Relaxed structures from a DFT study of Cl substituting for Si at the coincidence interface of Pnma NiSi(010) with Ta-terminated WC-type TaN(0001)

They can include metastable forms and reference structures, such as a clean host or a free molecule. Learned potentials proposed many of the starting structures, and made any amorphous part.

A periodic cell (ClN57Ni72Si71Ta76), relaxed in r2SCAN with the first 58 atoms held:
277
Lattice="5.1101 5.5699 0 -15.3303 11.1397 0 -0.7997 1.3897 23.2833" pbc="T T T"
Ni -5.706 10.782 0.133
Si 3.203 4.311 0.188
Ni 1.537 6.147 0.25
Si -11.714 9.911 0.244
Ni -13.407 11.469 0.21
Si -9.02 13.521 0.212
Ni -1.057 0.913 0.331
Si 0.641 2.353 0.281
Si -1.726 4.547 0.31
Si -9.802 7.371 0.289
Si -7.123 8.72 0.261
Ni -8.191 11.133 0.304
Ni -10.764 12.067 0.304
Ni -5.947 6.6 0.428
Ni -0.877 6.773 0.406
Si -4.217 8.342 0.368
Si -1.801 9.191 0.352
Ni -3.2 11.145 0.428
Ni -3.438 6.082 0.469
Si 0.846 8.458 0.471
N -1.903 2.437 19.924
N 2.139 5.364 19.903
N 0.242 7.666 19.917
N -12.416 11.509 19.925
N -9.488 11.824 19.906
N -6.497 12.125 19.926
N -14.309 13.854 19.919
N -11.359 14.149 19.904
N -8.415 14.457 19.9
N -10.294 16.795 19.917
N -3.801 4.75 19.964
N -0.84 5.051 19.951
N -5.695 7.109 19.98
N -2.747 7.384 19.996
N -10.554 9.184 19.959
N -7.588 9.476 19.951
N -4.634 9.766 19.971
N -1.7 10.045 20.001
N -3.565 12.411 19.983
Ta 1.862 7.042 21.324
Ta -7.904 11.197 21.326
Ta -9.766 13.466 21.331
Ta -0.34 1.745 21.382
Ta 0.819 4.392 21.363
Ta -4.139 6.348 21.449
Ta -1.116 6.737 21.421
Ta -5.986 8.781 21.414
Ta -0.087 9.301 21.376
Ta -4.951 11.445 21.409
Ta -12.706 13.131 21.354
Ta -6.839 13.784 21.362
Ta -11.604 15.769 21.408
Ta -8.736 16.132 21.385
Ta -2.147 4.115 21.474
Ta -7.13 6.185 21.466
Ta -8.928 8.512 21.467
Ta -3.072 9.076 21.471
Ta -10.824 10.837 21.452
Ni -10.801 14.219 1.744
Si -9.955 16.369 1.746
Si -7.141 12.464 1.823
Si -12.506 12.711 1.826
Ni -0.776 3.148 1.943
Ni 1.778 3.716 1.89
Si 0.142 5.341 1.926
Si 2.619 7.222 1.945
Si -9.839 10.753 1.923
Ni -8.216 14.822 1.863
Ni -10.761 8.621 1.978
Ni -3.25 3.907 2.136
Si -4.98 5.395 2.109
Si -7.442 6.968 2.129
Si -2.356 7.17 2.15
Ni -5.744 8.62 2.134
Ni -0.653 8.712 2.22
Ni -8.21 9.214 2.209
Si -4.845 10.804 2.192
Ni -3.187 9.315 2.263
Ni -0.763 0.94 3.441
Si 3.483 4.315 3.444
Si 0.926 2.438 3.538
Ni -13.497 11.397 3.504
Ni -10.906 12.098 3.489
Si -9.217 13.596 3.501
Ni 1.795 5.87 3.606
Si -11.787 9.902 3.573
Ni -8.342 11.412 3.646
Si -1.594 4.421 3.69
Ni -0.731 6.578 3.74
Si -9.28 7.998 3.746
Ni -3.309 5.897 3.797
Si 0.959 8.088 3.769
Si -6.677 9.856 3.833
Ni -5.839 12.072 3.777
Ni -5.859 6.554 3.901
Si -4.208 8.076 3.872
Si -1.583 9.948 3.866
Ni -3.297 11.405 3.861
Si -12.541 12.687 5.149
Ni -10.871 14.207 5.144
Si -10.015 16.39 5.127
Ni -0.614 3.084 5.229
Ni 1.926 3.734 5.203
Si 2.821 7.142 5.223
Si -10.022 10.833 5.233
Ni -8.324 14.878 5.213
Si 0.274 5.273 5.322
Ni -10.9 8.642 5.336
Si -7.478 12.698 5.326
Ni -3.153 3.771 5.402
Si -2.299 7.155 5.44
Ni -8.345 9.301 5.397
Si -4.858 5.256 5.497
Si -7.458 7.128 5.529
Ni -0.608 8.656 5.478
Ni -3.194 9.325 5.514
Si -4.911 10.823 5.503
Ni -5.767 8.647 5.611
Ni -0.706 0.97 6.805
Ni -13.527 11.44 6.816
Si 0.936 2.515 6.917
Ni 1.912 5.875 6.917
Ni -11.008 12.115 6.882
Si -9.338 13.648 6.878
Si -11.808 15.434 6.865
Si -1.472 4.373 6.972
Ni -0.619 6.554 7.029
Si -11.855 9.911 6.959
Ni -8.503 11.432 6.961
Ni -3.199 5.838 7.099
Si -9.368 8.016 7.054
Si 1.06 8.07 7.099
Ni -5.947 12.124 7.093
Ni -5.81 6.502 7.167
Si -4.07 8.016 7.19
Si -6.835 9.918 7.202
Si -1.575 9.892 7.205
Ni -3.301 11.402 7.184
Si -10.047 16.456 8.438
Si -12.59 12.656 8.537
Ni -8.378 14.941 8.534
Ni 1.977 3.72 8.552
Si 2.994 7.074 8.594
Ni -8.508 9.253 8.638
Si -10.103 10.917 8.61
Si -7.688 12.74 8.629
Ni -10.877 14.218 8.583
Ni -0.504 3.254 8.652
Ni -3.009 3.76 8.696
Si 0.486 5.405 8.721
Si -2.158 7.024 8.738
Ni -11.056 8.635 8.742
Ni -5.676 8.604 8.685
Si -4.959 10.862 8.729
Si -4.788 5.243 8.807
Si -7.458 7.176 8.814
Ni -0.485 8.609 8.8
Ni -3.146 9.296 8.872
Ni -13.713 11.518 10.167
Ni 2.273 5.602 10.408
Ni -3.19 5.673 10.419
Ni -5.814 6.553 10.432
Ni -11.198 12.184 10.358
Si 0.816 2.61 10.474
Si -1.122 4.715 10.517
Si -9.804 7.656 10.484
Si -12.19 9.936 10.514
Ni -6.537 12.076 10.487
Si -12.113 14.565 10.493
Si -9.534 14.708 10.481
Ni -1.766 2.473 10.639
Si 4.468 6.014 10.595
Ni 0.125 6.679 10.573
Si -4.196 7.971 10.569
Ni -9.993 9.91 10.649
Si -1.45 10.023 10.615
Ni -3.144 11.601 10.584
Si 1.141 8.774 10.662
Ni -4.888 10.022 10.729
Si -8.924 12.161 10.675
Ni -1.999 7.875 10.782
Cl -7.396 9.43 11.09
Ta -12.752 13.181 12.641
Ta 0.712 4.401 12.651
Ta 1.791 6.99 12.7
Ta -13.81 10.523 12.688
Ta -9.776 13.498 12.74
Ta -6.724 13.809 12.664
Ta -11.667 15.835 12.735
Ta -0.361 1.759 12.792
Ta -2.309 4.08 12.761
Ta -7.012 6.105 12.794
Ta -4.087 6.415 12.774
Ta -1.186 6.631 12.777
Ta -8.879 8.489 12.786
Ta -5.895 8.735 12.788
Ta -3.048 9.152 12.762
Ta -0.12 9.33 12.786
Ta -10.822 10.918 12.751
Ta -7.83 11.173 12.76
Ta -4.891 11.471 12.76
N -1.953 2.411 14.194
N 1.013 2.728 14.174
N -3.852 4.761 14.24
N -0.883 5.031 14.206
N 2.082 5.354 14.162
N -8.635 6.827 14.238
N -2.76 7.412 14.218
N 0.188 7.665 14.2
N -10.511 9.183 14.175
N -7.539 9.465 14.225
N -4.628 9.768 14.229
N -12.436 11.511 14.165
N -9.439 11.815 14.192
N -6.489 12.129 14.19
N -11.378 14.152 14.163
N -8.361 14.459 14.162
N -10.284 16.791 14.189
N -5.678 7.105 14.252
N -1.687 10.05 14.255
Ta -0.334 1.738 15.62
Ta -2.223 4.072 15.637
Ta 0.74 4.372 15.595
Ta -1.148 6.711 15.643
Ta 1.812 7.009 15.61
Ta -8.922 8.494 15.643
Ta -10.812 10.838 15.613
Ta -7.846 11.136 15.625
Ta -4.893 11.428 15.647
Ta -12.707 13.174 15.589
Ta -9.738 13.476 15.603
Ta -6.772 13.777 15.6
Ta -11.632 15.809 15.605
Ta -8.666 16.11 15.599
Ta -7.051 6.142 15.674
Ta -4.097 6.425 15.663
Ta -5.969 8.782 15.662
Ta -3.023 9.068 15.663
Ta -0.071 9.35 15.654
N 2.093 5.349 17.044
N -12.427 11.516 17.044
N -14.309 13.861 17.045
N -11.355 14.152 17.037
N -8.389 14.454 17.04
N -10.276 16.787 17.049
N -1.94 2.423 17.062
N -3.826 4.761 17.097
N -0.866 5.054 17.074
N -5.702 7.114 17.112
N -2.751 7.404 17.106
N 0.207 7.694 17.078
N -10.541 9.179 17.064
N -7.581 9.47 17.082
N -4.623 9.759 17.102
N -1.674 10.044 17.113
N -9.468 11.812 17.053
N -6.503 12.116 17.065
N -3.547 12.404 17.1
Ta -0.327 1.744 18.496
Ta -2.207 4.082 18.533
Ta 0.753 4.377 18.497
Ta -1.137 6.715 18.531
Ta 1.83 7.015 18.49
Ta -8.934 8.497 18.539
Ta -5.977 8.779 18.544
Ta -0.06 9.353 18.534
Ta -10.822 10.833 18.512
Ta -7.86 11.132 18.498
Ta -4.9 11.425 18.534
Ta -12.703 13.175 18.483
Ta -9.747 13.475 18.477
Ta -6.783 13.776 18.501
Ta -11.626 15.814 18.492
Ta -8.667 16.11 18.493
Ta -7.055 6.139 18.563
Ta -4.095 6.423 18.556
Ta -3.02 9.065 18.562

A periodic cell (ClN57Ni72Si71Ta76), relaxed in r2SCAN with the first 58 atoms held:
277
Lattice="5.1101 5.5699 0 -15.3303 11.1397 0 -0.7997 1.3897 23.2833" pbc="T T T"
Ni -5.706 10.782 0.133
Si 3.203 4.311 0.188
Ni 1.537 6.147 0.25
Si -11.714 9.911 0.244
Ni -13.407 11.469 0.21
Si -9.02 13.521 0.212
Ni -1.057 0.913 0.331
Si 0.641 2.353 0.281
Si -1.726 4.547 0.31
Si -9.802 7.371 0.289
Si -7.123 8.72 0.261
Ni -8.191 11.133 0.304
Ni -10.764 12.067 0.304
Ni -5.947 6.6 0.428
Ni -0.877 6.773 0.406
Si -4.217 8.342 0.368
Si -1.801 9.191 0.352
Ni -3.2 11.145 0.428
Ni -3.438 6.082 0.469
Si 0.846 8.458 0.471
N -1.903 2.437 19.924
N 2.139 5.364 19.903
N 0.242 7.666 19.917
N -12.416 11.509 19.925
N -9.488 11.824 19.906
N -6.497 12.125 19.926
N -14.309 13.854 19.919
N -11.359 14.149 19.904
N -8.415 14.457 19.9
N -10.294 16.795 19.917
N -3.801 4.75 19.964
N -0.84 5.051 19.951
N -5.695 7.109 19.98
N -2.747 7.384 19.996
N -10.554 9.184 19.959
N -7.588 9.476 19.951
N -4.634 9.766 19.971
N -1.7 10.045 20.001
N -3.565 12.411 19.983
Ta 1.862 7.042 21.324
Ta -7.904 11.197 21.326
Ta -9.766 13.466 21.331
Ta -0.34 1.745 21.382
Ta 0.819 4.392 21.363
Ta -4.139 6.348 21.449
Ta -1.116 6.737 21.421
Ta -5.986 8.781 21.414
Ta -0.087 9.301 21.376
Ta -4.951 11.445 21.409
Ta -12.706 13.131 21.354
Ta -6.839 13.784 21.362
Ta -11.604 15.769 21.408
Ta -8.736 16.132 21.385
Ta -2.147 4.115 21.474
Ta -7.13 6.185 21.466
Ta -8.928 8.512 21.467
Ta -3.072 9.076 21.471
Ta -10.824 10.837 21.452
Ni -10.797 14.227 1.741
Si -9.957 16.377 1.747
Si -7.113 12.461 1.796
Si -12.506 12.724 1.817
Ni -8.216 14.837 1.849
Ni -0.774 3.149 1.945
Ni 1.778 3.724 1.891
Si 0.144 5.346 1.931
Si 2.621 7.218 1.95
Si -9.837 10.759 1.916
Ni -10.755 8.626 1.976
Ni -3.244 3.898 2.142
Si -4.972 5.387 2.106
Si -7.437 6.966 2.125
Ni -5.738 8.609 2.128
Si -2.345 7.157 2.156
Ni -0.647 8.705 2.225
Ni -8.206 9.219 2.195
Si -4.831 10.792 2.18
Ni -3.177 9.302 2.254
Si 3.492 4.32 3.448
Ni -0.754 0.947 3.45
Si 0.932 2.454 3.547
Si -11.79 9.94 3.538
Ni -13.497 11.417 3.497
Ni -10.898 12.123 3.473
Si -9.206 13.614 3.491
Ni 1.804 5.87 3.617
Ni -8.328 11.428 3.616
Si -1.583 4.411 3.702
Si -9.255 7.989 3.726
Ni -3.295 5.887 3.804
Ni -0.723 6.572 3.754
Si 0.966 8.084 3.782
Si -6.668 9.864 3.8
Ni -3.293 11.391 3.848
Ni -5.826 12.076 3.754
Ni -5.848 6.542 3.889
Si -4.188 8.061 3.859
Si -1.583 9.936 3.874
Si -12.522 12.694 5.15
Ni -10.849 14.219 5.145
Si -9.999 16.402 5.135
Ni -0.601 3.081 5.247
Ni 1.946 3.736 5.217
Si 2.839 7.133 5.239
Si -10 10.864 5.205
Ni -8.307 14.898 5.198
Si 0.287 5.268 5.337
Ni -10.903 8.672 5.259
Si -7.461 12.722 5.285
Ni -3.144 3.762 5.421
Ni -8.328 9.321 5.364
Si -4.843 5.24 5.484
Si -7.469 7.122 5.51
Si -2.3 7.138 5.466
Ni -0.611 8.649 5.493
Ni -3.193 9.302 5.53
Si -4.893 10.809 5.469
Ni -5.753 8.631 5.553
Ni -0.679 0.967 6.826
Ni -13.49 11.442 6.825
Si 0.965 2.512 6.931
Ni 1.937 5.86 6.934
Si -9.451 8.107 6.947
Si -11.799 9.934 6.928
Ni -8.451 11.456 6.92
Ni -10.964 12.136 6.868
Si -9.288 13.666 6.877
Si -11.777 15.425 6.884
Si -1.458 4.371 6.992
Ni -0.605 6.543 7.041
Ni -3.2 5.831 7.124
Ni -5.79 6.478 7.08
Si 1.076 8.052 7.106
Si -6.77 9.951 7.105
Ni -3.366 11.389 7.13
Ni -5.917 12.122 7.069
Si -4.121 8.021 7.222
Si -1.592 9.879 7.228
Si -9.997 16.437 8.447
Ni -8.424 9.303 8.549
Ni -8.295 14.951 8.524
Ni 2.011 3.704 8.574
Si 3.011 7.066 8.607
Si -10.015 10.937 8.577
Si -12.534 12.642 8.553
Si -7.599 12.757 8.624
Ni -10.823 14.2 8.593
Ni -0.479 3.238 8.664
Ni -3.004 3.753 8.696
Si 0.509 5.389 8.736
Si -2.166 7.043 8.73
Ni -10.96 8.689 8.72
Si -4.997 10.864 8.732
Si -4.81 5.228 8.824
Ni -0.456 8.577 8.797
Ni -5.792 8.684 8.8
Cl -7.511 7.206 8.879
Ni -3.2 9.31 8.886
Ni -13.621 11.457 10.17
Ni 2.304 5.599 10.421
Ni -3.168 5.669 10.413
Ni -11.097 12.139 10.354
Si 0.871 2.567 10.475
Si -1.116 4.704 10.518
Si -12.01 9.893 10.518
Si -12.053 14.551 10.501
Si -9.449 14.722 10.478
Ni -1.736 2.457 10.647
Si 4.525 5.994 10.597
Ni -5.701 6.436 10.635
Ni 0.137 6.668 10.582
Si -4.185 7.98 10.603
Si -7.297 9.714 10.632
Ni -9.64 9.993 10.636
Si -1.61 10.039 10.594
Ni -6.55 11.909 10.562
Si -8.813 12.211 10.639
Si -10.035 7.763 10.664
Si 1.17 8.753 10.657
Ni -4.989 10.006 10.747
Ni -3.27 11.744 10.68
Ni -1.987 7.882 10.776
Ta -12.737 13.167 12.633
Ta 0.716 4.401 12.652
Ta 1.79 6.99 12.702
Ta -13.806 10.518 12.688
Ta -9.777 13.476 12.727
Ta -6.763 13.789 12.705
Ta -11.659 15.832 12.739
Ta -0.356 1.762 12.794
Ta -2.313 4.082 12.759
Ta -7.052 6.111 12.836
Ta -4.098 6.413 12.786
Ta -1.187 6.634 12.774
Ta -8.809 8.502 12.763
Ta -5.957 8.742 12.763
Ta -3.07 9.139 12.786
Ta -0.148 9.345 12.757
Ta -10.812 10.885 12.758
Ta -7.866 11.15 12.796
Ta -4.92 11.469 12.783
N -1.953 2.41 14.192
N 1.015 2.727 14.174
N -3.862 4.76 14.235
N -0.884 5.033 14.203
N 2.083 5.354 14.161
N -8.648 6.828 14.244
N -2.772 7.412 14.228
N 0.181 7.673 14.19
N -10.525 9.176 14.18
N -7.545 9.466 14.24
N -4.651 9.769 14.232
N -12.434 11.505 14.159
N -9.458 11.814 14.214
N -6.493 12.117 14.22
N -11.379 14.149 14.161
N -8.386 14.453 14.17
N -10.281 16.789 14.19
N -5.69 7.101 14.254
N -1.7 10.042 14.264
Ta -0.335 1.738 15.62
Ta -2.227 4.073 15.635
Ta 0.738 4.373 15.593
Ta -1.152 6.712 15.64
Ta 1.809 7.01 15.607
Ta -8.932 8.492 15.646
Ta -0.076 9.349 15.647
Ta -10.821 10.834 15.619
Ta -7.855 11.133 15.642
Ta -12.709 13.173 15.587
Ta -9.747 13.475 15.608
Ta -6.78 13.773 15.612
Ta -11.634 15.809 15.605
Ta -8.672 16.109 15.6
Ta -7.058 6.139 15.684
Ta -4.105 6.423 15.667
Ta -5.978 8.779 15.662
Ta -3.032 9.065 15.67
Ta -4.9 11.424 15.657
N 2.091 5.35 17.043
N -12.432 11.515 17.045
N -14.311 13.861 17.044
N -11.359 14.152 17.038
N -8.395 14.454 17.044
N -10.278 16.787 17.049
N -1.942 2.424 17.061
N -3.829 4.759 17.095
N -0.868 5.054 17.072
N -5.706 7.113 17.116
N -2.754 7.402 17.108
N 0.204 7.694 17.075
N -10.548 9.178 17.069
N -7.586 9.466 17.089
N -4.629 9.756 17.106
N -1.677 10.04 17.116
N -9.474 11.812 17.059
N -6.508 12.114 17.074
N -3.553 12.402 17.106
Ta -0.328 1.744 18.496
Ta -2.208 4.082 18.532
Ta 0.752 4.377 18.496
Ta -1.138 6.714 18.53
Ta 1.829 7.015 18.489
Ta -8.937 8.495 18.542
Ta -5.98 8.778 18.546
Ta -0.062 9.352 18.533
Ta -10.825 10.833 18.515
Ta -7.863 11.131 18.504
Ta -4.903 11.424 18.538
Ta -12.705 13.176 18.483
Ta -9.751 13.475 18.48
Ta -6.787 13.775 18.505
Ta -11.627 15.814 18.492
Ta -8.67 16.11 18.494
Ta -7.057 6.138 18.566
Ta -4.096 6.422 18.558
Ta -3.022 9.063 18.565

A periodic cell (ClN57Ni72Si71Ta76), relaxed in r2SCAN with the first 58 atoms held:
277
Lattice="5.1101 5.5699 0 -15.3303 11.1397 0 -0.7997 1.3897 23.2833" pbc="T T T"
Ni -5.706 10.782 0.133
Si 3.203 4.311 0.188
Ni 1.537 6.147 0.25
Si -11.714 9.911 0.244
Ni -13.407 11.469 0.21
Si -9.02 13.521 0.212
Ni -1.057 0.913 0.331
Si 0.641 2.353 0.281
Si -1.726 4.547 0.31
Si -9.802 7.371 0.289
Si -7.123 8.72 0.261
Ni -8.191 11.133 0.304
Ni -10.764 12.067 0.304
Ni -5.947 6.6 0.428
Ni -0.877 6.773 0.406
Si -4.217 8.342 0.368
Si -1.801 9.191 0.352
Ni -3.2 11.145 0.428
Ni -3.438 6.082 0.469
Si 0.846 8.458 0.471
N -1.903 2.437 19.924
N 2.139 5.364 19.903
N 0.242 7.666 19.917
N -12.416 11.509 19.925
N -9.488 11.824 19.906
N -6.497 12.125 19.926
N -14.309 13.854 19.919
N -11.359 14.149 19.904
N -8.415 14.457 19.9
N -10.294 16.795 19.917
N -3.801 4.75 19.964
N -0.84 5.051 19.951
N -5.695 7.109 19.98
N -2.747 7.384 19.996
N -10.554 9.184 19.959
N -7.588 9.476 19.951
N -4.634 9.766 19.971
N -1.7 10.045 20.001
N -3.565 12.411 19.983
Ta 1.862 7.042 21.324
Ta -7.904 11.197 21.326
Ta -9.766 13.466 21.331
Ta -0.34 1.745 21.382
Ta 0.819 4.392 21.363
Ta -4.139 6.348 21.449
Ta -1.116 6.737 21.421
Ta -5.986 8.781 21.414
Ta -0.087 9.301 21.376
Ta -4.951 11.445 21.409
Ta -12.706 13.131 21.354
Ta -6.839 13.784 21.362
Ta -11.604 15.769 21.408
Ta -8.736 16.132 21.385
Ta -2.147 4.115 21.474
Ta -7.13 6.185 21.466
Ta -8.928 8.512 21.467
Ta -3.072 9.076 21.471
Ta -10.824 10.837 21.452
Ni -10.782 14.229 1.73
Si -9.946 16.376 1.736
Si -7.105 12.485 1.782
Si -12.494 12.733 1.805
Ni -8.197 14.845 1.842
Ni -0.767 3.153 1.94
Ni 1.785 3.73 1.883
Si 0.147 5.348 1.93
Si 2.626 7.228 1.943
Si -9.821 10.77 1.914
Ni -10.73 8.638 1.964
Ni -3.236 3.902 2.142
Si -4.959 5.393 2.105
Si -7.414 6.992 2.118
Ni -5.714 8.639 2.119
Si -2.326 7.165 2.155
Ni -0.629 8.713 2.223
Ni -8.175 9.253 2.193
Si -4.793 10.816 2.171
Ni -3.143 9.32 2.273
Ni -0.737 0.951 3.429
Si 3.514 4.325 3.433
Si 0.952 2.449 3.53
Si -11.746 9.944 3.538
Ni -13.467 11.418 3.479
Ni -10.868 12.135 3.459
Si -9.173 13.628 3.483
Ni 1.822 5.873 3.603
Ni -8.3 11.458 3.607
Si -1.571 4.409 3.7
Si -9.223 8.024 3.714
Ni -5.791 12.122 3.725
Ni -3.274 5.904 3.799
Ni -0.7 6.576 3.767
Si -4.169 8.072 3.847
Si 0.969 8.104 3.799
Si -6.632 9.924 3.778
Ni -3.244 11.428 3.836
Ni -5.822 6.563 3.883
Si -1.517 9.954 3.892
Si -12.485 12.699 5.121
Ni -10.807 14.228 5.119
Si -9.97 16.408 5.111
Ni -0.57 3.065 5.238
Ni 1.982 3.726 5.19
Si 2.877 7.125 5.215
Si -9.948 10.895 5.2
Ni -8.261 14.928 5.176
Si 0.308 5.231 5.308
Ni -10.831 8.694 5.275
Ni -8.282 9.361 5.345
Si -7.406 12.761 5.275
Ni -3.109 3.785 5.414
Si -2.262 7.208 5.424
Si -4.864 10.879 5.445
Si -4.806 5.321 5.541
Si -7.418 7.185 5.48
Ni -5.718 8.712 5.513
Ni -3.171 9.364 5.472
Ni -0.552 8.695 5.577
Ni -0.632 0.942 6.828
Ni -13.454 11.444 6.8
Ni -10.917 12.193 6.825
Si 1.024 2.483 6.893
Ni 1.979 5.796 6.877
Si -11.749 9.99 6.889
Ni -8.39 11.53 6.918
Si -9.22 13.701 6.867
Si -11.719 15.385 6.872
Si -1.452 4.34 7.006
Ni -0.552 6.523 6.994
Si -9.3 8.106 7.01
Ni -5.853 12.185 7.047
Ni -3.111 5.978 7.06
Ni -5.874 6.648 7.098
Si 1.214 7.977 7.056
Si -6.716 10.015 7.084
Si -1.636 10.017 7.131
Ni -3.318 11.489 7.141
Si -4.064 8.134 7.214
Ni -0.359 8.753 8.522
Ni -8.335 9.402 8.515
Si -9.972 11.012 8.54
Ni -8.229 14.967 8.52
Si -9.947 16.427 8.463
Ni -0.435 3.102 8.626
Ni 2.07 3.652 8.552
Si 0.505 5.256 8.631
Si 3.051 6.905 8.61
Ni -10.88 8.818 8.635
Si -12.474 12.6 8.552
Ni -10.763 14.18 8.6
Si -1.964 7.217 8.697
Ni -5.728 8.7 8.678
Si -7.443 12.781 8.651
Ni -2.881 3.513 8.801
Si -7.503 7.26 8.771
Si -4.935 10.965 8.802
Cl -4.274 5.236 8.921
Ni -3.095 9.454 8.911
Ni -13.574 11.437 10.19
Ni 2.261 5.531 10.421
Ni -11.036 12.143 10.354
Si 0.908 2.55 10.484
Si -1.002 4.382 10.527
Ni -0.039 6.39 10.474
Si -11.938 9.849 10.518
Si -12.002 14.513 10.509
Si -9.345 14.688 10.476
Ni -2.597 6.048 10.574
Si -10.148 7.834 10.612
Si -3.999 7.884 10.602
Ni -1.556 8.287 10.645
Si -7.28 9.463 10.6
Ni -9.549 10.057 10.593
Ni -6.486 11.74 10.602
Ni -3.437 11.748 10.564
Si -8.717 12.249 10.642
Si -10.796 17.061 10.615
Ni -1.835 2.294 10.669
Ni -6.194 7.182 10.675
Si 0.975 8.401 10.663
Si -1.571 10.452 10.713
Ni -4.984 9.836 10.761
Ta -12.756 13.149 12.636
Ta -2.377 4.075 12.719
Ta 0.683 4.386 12.666
Ta -1.244 6.675 12.732
Ta 1.749 6.955 12.725
Ta -13.843 10.517 12.696
Ta -9.798 13.462 12.719
Ta -6.808 13.751 12.693
Ta -0.39 1.751 12.788
Ta -4.187 6.393 12.767
Ta -8.871 8.476 12.761
Ta -5.984 8.774 12.836
Ta -3.077 9.136 12.765
Ta -0.187 9.35 12.805
Ta -10.835 10.857 12.751
Ta -7.885 11.091 12.788
Ta -4.941 11.452 12.782
Ta -11.692 15.814 12.757
Ta -7.099 6.163 12.877
N -1.982 2.402 14.181
N 0.987 2.717 14.177
N -3.882 4.753 14.237
N -0.921 5.038 14.17
N 2.061 5.339 14.181
N -2.808 7.405 14.195
N 0.159 7.678 14.201
N -10.556 9.159 14.171
N -12.456 11.494 14.158
N -9.476 11.798 14.204
N -6.521 12.095 14.222
N -11.399 14.137 14.165
N -8.415 14.442 14.165
N -10.304 16.78 14.191
N -8.685 6.824 14.271
N -5.721 7.115 14.284
N -7.577 9.451 14.254
N -4.654 9.77 14.253
N -1.712 10.051 14.273
Ta -0.355 1.732 15.619
Ta -2.244 4.071 15.62
Ta 0.714 4.368 15.595
Ta -1.171 6.708 15.628
Ta 1.79 7.005 15.613
Ta -10.839 10.825 15.615
Ta -7.877 11.126 15.643
Ta -12.729 13.165 15.589
Ta -9.766 13.465 15.604
Ta -6.8 13.763 15.608
Ta -11.653 15.801 15.611
Ta -8.69 16.102 15.6
Ta -7.077 6.137 15.703
Ta -4.121 6.422 15.662
Ta -8.955 8.487 15.654
Ta -5.995 8.777 15.685
Ta -3.046 9.062 15.667
Ta -0.093 9.347 15.66
Ta -4.92 11.42 15.667
N 2.077 5.346 17.045
N -12.445 11.51 17.045
N -14.325 13.857 17.044
N -11.372 14.146 17.04
N -8.409 14.448 17.042
N -1.955 2.423 17.058
N -3.838 4.759 17.095
N -0.883 5.052 17.065
N -5.714 7.109 17.126
N -2.766 7.399 17.102
N 0.191 7.688 17.074
N -10.563 9.174 17.068
N -7.603 9.463 17.096
N -4.638 9.754 17.115
N -1.69 10.037 17.122
N -9.49 11.806 17.058
N -6.524 12.111 17.076
N -3.568 12.401 17.116
N -10.29 16.783 17.05
Ta -0.335 1.742 18.496
Ta -2.215 4.081 18.529
Ta 0.744 4.375 18.496
Ta -1.144 6.712 18.528
Ta 1.823 7.013 18.489
Ta -8.946 8.495 18.546
Ta -0.067 9.35 18.535
Ta -10.833 10.831 18.515
Ta -7.872 11.13 18.506
Ta -4.911 11.422 18.543
Ta -12.713 13.173 18.484
Ta -9.758 13.473 18.479
Ta -6.795 13.774 18.505
Ta -11.634 15.812 18.493
Ta -8.677 16.108 18.494
Ta -7.064 6.136 18.572
Ta -4.101 6.42 18.558
Ta -5.986 8.776 18.553
Ta -3.027 9.061 18.566
